Simulation summary

According to PBEsol ΔSCF on r2SCAN+rVV10 geometries, an O atom (in C8H8O2Ru; bonded to C, and to Hf of the surface) of the adsorbed product of the step Ru(chd)(CO)3 → Ru(chd)(CO)2* + CO (chd = 1,3-cyclohexadiene) on hydroxylated monoclinic HfO2(-111) surface (2.3 terminal OH/nm², 2.3 bridging OH/nm²) (surface coverage 0.76 nm⁻²) (remark: its lab check passed, but had no case like this; the product may have lower forms) has a binding energy E_b of the oxygen 1s level with respect to the vacuum level of the surface without adsorbates (calibrated to one measured line) of 538.00 eV and an E_B(O 1s) − E_B(substrate O 1s) of 2.65 eV.

At the HSE06 level, tin at the silicon position next to carbon at the silicon position (Sn_Si–C_Si) in α-quartz SiO2 (charge +1, spin 1/2, about C1 symmetry, nucleus: Si with 4 O at 1.61 to 1.62 Å, 3.44 Å from the atom with the most spin) shows a Voronoi spin population of the atom of 0.000 electrons.

At the r2SCAN+rVV10 level, one CO molecule in organosilicate glass (SiCOH) with CH2 as a quarter of its bridges (modelled as Si32C16O48H32) (at one cell's bottleneck, in a ring of 8 Si, 2 C and 6 O atoms, centred 1.32 Å from the nearest atom of the undisturbed glass, closest contact O to H 2.35 Å) (remark: not checked against measurements; the glass is a bond-switching model; the top is approximate, as no saddle converged) shows an activation energy of permeability (peak of the lowest-barrier path across the glass, gas-phase reference) of 0.48 eV, a diffusion activation energy E_D (maximum along the most favourable pathway through the glass, measured from the most stable site) of 0.77 eV and a zero-point vibrational energy correction to the permeation barrier height of 0.04 eV.

According to r2SCAN, Ni-substituting Cu at the [001] symmetric tilt Σ5 (310) grain boundary in CsCl-type NiAl (solute coverage of one atom per 0.78 nm²) (remark: not checked against measurements) has a min E_seg vs. substitutional solute in bulk NiAl (E_seg < 0: segregation favored) of -0.26 eV.